DFT results

* Si(111), with one H on each top Si atom, etch step (*Si)SiH2F + H2O(g) → *SiH + SiH2F(OH)(g) (H2O breaking the last Si-Si back bond), 1.15 nm² cell: r2SCAN+rVV10 Si-O distance at the transition state (a bond that the reaction forms) 1.79 Å, Si-H distance at the transition state (a bond that the reaction forms) 2.04 Å, oxygen–hydrogen separation in the transition state for the bond that breaks 1.08 Å, scissile Si–Si bond length in the transition-state geometry 2.96 Å, lower bound on the imaginary frequency of the transition state 453 cm⁻¹
* amorphous SiO2 with 4.1 OH per nm², reaction O-SiH2I* + H2O → O-SiH2(OH)* + HI (co-reactant's ligand exchange; following O-H* + SiH2I2 → O-SiH2I* + HI; the grafted Si is bonded to one O of the surface), 1.45 nm² cell: r2SCAN+rVV10 (remark: one patch of a glass that a learned potential made) d(Si–O) at the TS (bond formed) 1.89 Å, d(H–O) at the TS (bond formed) 1.71 Å, d(H–I) at the TS (bond formed) 2.41 Å, TS bond length of the shorter of the two O–H bonds that are cleaved 0.99 Å, R(O-H) in the transition-state geometry, longer of the two bonds broken 0.99 Å, R(Si-I) in the transition-state geometry, bond broken 2.72 Å